First-principles data

Cu5NiIr in Cm, No. 8 by r2SCAN => ΔEf 0.08 eV atom⁻¹
NbTa5 in R-3m, No. 166 by MACE-MPA-0 (machine-learned potential) => ΔEf 0.15 eV atom⁻¹
RuRb2Cl4Br2 in I4/mmm, No. 139 by AM05 => ΔEf -1.30 eV atom⁻¹
Pd2ScY in P4/mmm, No. 123 by r2SCAN => ΔEf -0.91 eV atom⁻¹